| Crystal | Case | Functional | Remark | Result |
|---|---|---|---|---|
| Ge(111):H with one H on every atop site | band of the bend of GeH bonded to three Ge (2 modes per cell) at the reacting site before the step Ge-H* + HfCl4 → Ge-HfCl3* + HCl, 1.2 nm² supercell | GGA-PBEsol | - | harmonic vibrational frequency (intensity-weighted average) 540 cm⁻¹ |
| low-cristobalite SiO2(101) (single-silanol coverage: 4.9 nm⁻²) | band of the Si-O stretch of O bonded to Hf and Si (mixed with the Hf-O stretch of O bonded to Hf and Si; motion of the slab's own bonds; one mode per cell) at the reacting site before the step O-Hf(C5H5)(NMe2)2* → O-HfH(C5H5)(NMe2)* + MeN=CH2 (earlier: HfCp(NMe2)3 binds at O-H and loses NMe2 as HNMe2), 1.6 nm² supercell | r2SCAN+rVV10 | such values missed their lab check in r2SCAN+rVV10 | wave number (harmonic) 1055 cm⁻¹; harmonic frequency with H replaced by D 1052 cm⁻¹ |